Simulation summary

compound & space group & functional & result \\
\hline
Sr$_{2}$Ag$_{3}$Zn$_{4}$Ga & P$\bar{4}$m2, tetragonal & r2SCAN & n(Ga 4p) per atom summed over filled states 3.3; Ga 4p-band center vs. E$_{F}$ (occupied states) -2.35 eV \\
Hf3CoPd2Zn3 & P-62m & r2SCAN & n(Zn 3d) per atom summed over filled states 9.9; Zn 3d-band center vs. E$_{F}$ (occupied states) -7.68 eV \\
Cu$_{3}$Fe$_{4}$CmO$_{12}$ & Im$\bar{3}$, cubic & r2SCAN+U & number of electrons in occupied 5f states per curium atom 7.1; ε_5f − E$_{VBM}$ (Cm, occupied states) -1.12 eV; n(O 2p) per atom summed over filled states 5.0; DOS-weighted average of E − E$_{VBM}$ over occupied O 2p states -3.05 eV \\
Ni$_{5}$Cu & P$\bar{6}$m2, hexagonal & r2SCAN & n(Ni 3d) per atom summed over filled states 8.8; Ni 3d-band center vs. E$_{F}$ (occupied states) -2.36 eV; n(Cu 3d) per atom summed over filled states 9.8; Cu 3d-band center vs. E$_{F}$ (occupied states) -2.99 eV \\
La$_{2}$RuPdN & P4/mmm, tetragonal & r2SCAN & n(La 5d) per atom summed over filled states 1.9; La 5d-band center vs. E$_{F}$ (occupied states) -2.34 eV; n(La 4f) per atom summed over filled states 0.2; La 4f-band center vs. E$_{F}$ (occupied states) -2.07 eV; n(Ru 4d) per atom summed over filled states 6.9; Ru 4d-band center vs. E$_{F}$ (occupied states) -2.27 eV \\
Sr$_{2}$InRuO$_{6}$ & Fm$\bar{3}$m, cubic & r2SCAN & n(O 2p) per atom summed over filled states 5.1; DOS-weighted average of E − E$_{VBM}$ over occupied O 2p states -2.81 eV \\
Mg$_{3}$AgZn$_{2}$ & Cmmm, orthorhombic & r2SCAN & n(Ag 4d) per atom summed over filled states 9.9; Ag 4d-band center vs. E$_{F}$ (occupied states) -5.59 eV; n(Zn 3d) per atom summed over filled states 10; Zn 3d-band center vs. E$_{F}$ (occupied states) -7.72 eV \\
Zn5Se4S & P3m1 & r2SCAN & n(Zn 3d) per atom summed over filled states 10; DOS-weighted average of E − E$_{VBM}$ over occupied Zn 3d states -6.49 eV; n(Se 4p) per atom summed over filled states 5.2; DOS-weighted average of E − E$_{VBM}$ over occupied Se 4p states -2.55 eV; n(S 3p) per atom summed over filled states 5.2; DOS-weighted average of E − E$_{VBM}$ over occupied S 3p states -2.98 eV \\
Ru$_{5}$PdGa$_{6}$ & Immm, orthorhombic & r2SCAN & n(Ga 4p) per atom summed over filled states 2.0; Ga 4p-band center vs. E$_{F}$ (occupied states) -4.05 eV \\
TiMn5Al4 & P4/mmm & r2SCAN & n(Ti 3d) per atom summed over filled states 3.0; Ti 3d-band center vs. E$_{F}$ (occupied states) -1.69 eV; n(Mn 3d) per atom summed over filled states 5.8; Mn 3d-band center vs. E$_{F}$ (occupied states) -2.69 eV; n(Al 3p) per atom summed over filled states 2.5; Al 3p-band center vs. E$_{F}$ (occupied states) -3.83 eV \\
K3YOs2O9 & P-3m1 & r2SCAN & n(K 3p) per atom summed over filled states 5.9; K 3p-band center vs. E$_{F}$ (occupied states) -12.90 eV; n(Y 4d) per atom summed over filled states 1.3; Y 4d-band center vs. E$_{F}$ (occupied states) -3.92 eV; n(Os 5d) per atom summed over filled states 5.1; Os 5d-band center vs. E$_{F}$ (occupied states) -5.50 eV \\
Nb$_{3}$Rh$_{2}$Ir$_{3}$ & Pmmm, orthorhombic & r2SCAN & n(Nb 4d) per atom summed over filled states 4.1; Nb 4d-band center vs. E$_{F}$ (occupied states) -2.98 eV; n(Rh 4d) per atom summed over filled states 8.2; Rh 4d-band center vs. E$_{F}$ (occupied states) -3.08 eV; n(Ir 5d) per atom summed over filled states 7.9; Ir 5d-band center vs. E$_{F}$ (occupied states) -3.43 eV \\
CsPbInSe$_{3}$ & Cmcm, orthorhombic & r2SCAN+rVV10 & n(Cs 5p) per atom summed over filled states 6.0; DOS-weighted average of E − E$_{VBM}$ over occupied Cs 5p states -8.52 eV; n(Pb 6s) per atom summed over filled states 1.9; DOS-weighted average of E − E$_{VBM}$ over occupied Pb 6s states -6.92 eV; n(Pb 6p) per atom summed over filled states 1.6; n(In 5s) per atom summed over filled states 1.0 \\
LaCo$_{4}$Sn$_{6}$ & I$\bar{4}$2m, tetragonal & r2SCAN & n(La 5d) per atom summed over filled states 2.4; La 5d-band center vs. E$_{F}$ (occupied states) -3.10 eV; n(La 4f) per atom summed over filled states 0.2; La 4f-band center vs. E$_{F}$ (occupied states) -1.79 eV; n(Co 3d) per atom summed over filled states 8.1; Co 3d-band center vs. E$_{F}$ (occupied states) -1.83 eV \\
Ca$_{7}$Bi$_{3}$O$_{2}$ & Cmmm, orthorhombic & r2SCAN+rVV10 & n(Bi 6s) per atom summed over filled states 1.8; Bi 6s-band center vs. E$_{F}$ (occupied states) -11.78 eV; n(Bi 6p) per atom summed over filled states 4.8; Bi 6p-band center vs. E$_{F}$ (occupied states) -3.31 eV; n(O 2p) per atom summed over filled states 5.4; O 2p-band center vs. E$_{F}$ (occupied states) -5.83 eV \\
CaPd$_{3}$Ga$_{2}$ & P6/mmm, hexagonal & r2SCAN & n(Pd 4d) per atom summed over filled states 9.3; Pd 4d-band center vs. E$_{F}$ (occupied states) -3.45 eV; n(Ga 4s) per atom summed over filled states 1.2; Ga 4s-band center vs. E$_{F}$ (occupied states) -6.92 eV; n(Ga 4p) per atom summed over filled states 2.3; Ga 4p-band center vs. E$_{F}$ (occupied states) -3.31 eV \\
Ag$_{3}$TaSe$_{2}$S$_{2}$ & Cmm2, orthorhombic & r2SCAN+rVV10 & n(Ag 4d) per atom summed over filled states 9.7; DOS-weighted average of E − E$_{VBM}$ over occupied Ag 4d states -3.85 eV; n(Ta 5d) per atom summed over filled states 3.9; n(Se 4p) per atom summed over filled states 4.6; DOS-weighted average of E − E$_{VBM}$ over occupied Se 4p states -2.83 eV; n(S 3p) per atom summed over filled states 4.7 \\
Sc$_{5}$Co$_{2}$Ge & I4/mcm, tetragonal & r2SCAN & n(Ge 4p) per atom summed over filled states 3.6; Ge 4p-band center vs. E$_{F}$ (occupied states) -2.52 eV \\
TlInRe$_{2}$O$_{8}$ & P$\bar{3}$m1, trigonal & r2SCAN & n(Tl 6s) per atom summed over filled states 1.9; DOS-weighted average of E − E$_{VBM}$ over occupied Tl 6s states -3.14 eV; n(Tl 6p) per atom summed over filled states 0.4; DOS-weighted average of E − E$_{VBM}$ over occupied Tl 6p states -4.42 eV; n(In 5s) per atom summed over filled states 1.9; DOS-weighted average of E − E$_{VBM}$ over occupied In 5s states -0.93 eV \\
C$_{2}$H$_{5}$O$_{6}$P & P2$_{1}$/c, monoclinic & r2SCAN+rVV10 & n(C 2p) per atom summed over filled states 2.2; DOS-weighted average of E − E$_{VBM}$ over occupied C 2p states -5.08 eV; n(H 1s) per atom summed over filled states 0.5; DOS-weighted average of E − E$_{VBM}$ over occupied H 1s states -5.87 eV; n(P 3p) per atom summed over filled states 1.1; DOS-weighted average of E − E$_{VBM}$ over occupied P 3p states -5.57 eV \\
Na$_{2}$ZnRh$_{2}$O$_{6}$ & C2/m, monoclinic & r2SCAN & n(Zn 3d) per atom summed over filled states 9.9; DOS-weighted average of E − E$_{VBM}$ over occupied Zn 3d states -5.32 eV; n(Rh 4d) per atom summed over filled states 7.0; DOS-weighted average of E − E$_{VBM}$ over occupied Rh 4d states -3.24 eV; n(O 2p) per atom summed over filled states 5.0; DOS-weighted average of E − E$_{VBM}$ over occupied O 2p states -3.70 eV \\
Li$_{2}$CrTc$_{3}$O$_{8}$ & R3m, rhombohedral & r2SCAN+U & n(Cr 3d) per atom summed over filled states 4.1; DOS-weighted average of E − E$_{VBM}$ over occupied Cr 3d states -3.67 eV; n(Tc 4d) per atom summed over filled states 5.0; DOS-weighted average of E − E$_{VBM}$ over occupied Tc 4d states -4.60 eV; n(O 2p) per atom summed over filled states 4.9; DOS-weighted average of E − E$_{VBM}$ over occupied O 2p states -5.53 eV \\
AlCr$_{2}$VO$_{6}$ & R3, rhombohedral & r2SCAN+U & n(O 2p) per atom summed over filled states 5.1; DOS-weighted average of E − E$_{VBM}$ over occupied O 2p states -4.45 eV \\
ZrFe$_{3}$Si$_{2}$ & C2/m, monoclinic & r2SCAN & n(Zr 4d) per atom summed over filled states 3.2; Zr 4d-band center vs. E$_{F}$ (occupied states) -2.56 eV; n(Fe 3d) per atom summed over filled states 6.8; Fe 3d-band center vs. E$_{F}$ (occupied states) -2.68 eV; n(Si 3p) per atom summed over filled states 3.1; Si 3p-band center vs. E$_{F}$ (occupied states) -3.89 eV \\
SrLaMnO$_{4}$ & Cmcm, orthorhombic & r2SCAN+U & n(O 2p) per atom summed over filled states 5.0; O 2p-band center vs. E$_{F}$ (occupied states) -3.66 eV \\
Ac$_{2}$B$_{4}$O$_{9}$ & P$\bar{1}$, triclinic & r2SCAN & n(Ac 6d) per atom summed over filled states 1.0; DOS-weighted average of E − E$_{VBM}$ over occupied Ac 6d states -2.57 eV; n(Ac 5f) per atom summed over filled states 0.4; DOS-weighted average of E − E$_{VBM}$ over occupied Ac 5f states -2.19 eV; n(B 2p) per atom summed over filled states 1.0; DOS-weighted average of E − E$_{VBM}$ over occupied B 2p states -5.10 eV \\
Pd8AgTe2 & Cm & r2SCAN & n(Te 5p) per atom summed over filled states 3.9; Te 5p-band center vs. E$_{F}$ (occupied states) -5.33 eV \\
La$_{2}$RhPt$_{6}$B & R$\bar{3}$m, rhombohedral & r2SCAN & n(Pt 5d) per atom summed over filled states 8.9; Pt 5d-band center vs. E$_{F}$ (occupied states) -3.39 eV; n(B 2p) per atom summed over filled states 2.6; B 2p-band center vs. E$_{F}$ (occupied states) -5.45 eV \\
Ba$_{2}$InReO$_{6}$ & Fm$\bar{3}$m, cubic & r2SCAN & n(Re 5d) per atom summed over filled states 4.3; Re 5d-band center vs. E$_{F}$ (occupied states) -4.84 eV; n(O 2p) per atom summed over filled states 5.0; O 2p-band center vs. E$_{F}$ (occupied states) -4.33 eV \\
EuInI$_{3}$ & Cmcm, orthorhombic & r2SCAN+rVV10 & n(I 5p) per atom summed over filled states 5.3; DOS-weighted average of E − E$_{VBM}$ over occupied I 5p states -3.72 eV \\
Co4NiIn5 & P4/mmm & r2SCAN & n(Ni 3d) per atom summed over filled states 9.0; Ni 3d-band center vs. E$_{F}$ (occupied states) -1.83 eV; n(Co 3d) per atom summed over filled states 8.0; Co 3d-band center vs. E$_{F}$ (occupied states) -1.74 eV; n(In 5s) per atom summed over filled states 1.0; In 5s-band center vs. E$_{F}$ (occupied states) -6.70 eV \\
La$_{2}$CoFeO$_{6}$ & Fm$\bar{3}$m, cubic & r2SCAN+U & n(Fe 3d) per atom summed over filled states 5.6; DOS-weighted average of E − E$_{VBM}$ over occupied Fe 3d states -5.50 eV; n(O 2p) per atom summed over filled states 5.0; DOS-weighted average of E − E$_{VBM}$ over occupied O 2p states -2.60 eV \\